Simulation summary

compound	symmetry	theory	remark	alloy formation enthalpy from the Cm parent compounds Ge$_{2}$Si$_{3}$ and C$_{2}$Si$_{3}$ [meV atom⁻¹]
Ge3CSi6	Cm	PBEsol	doubtful: the cell and its end members may not have kept one structure	44.86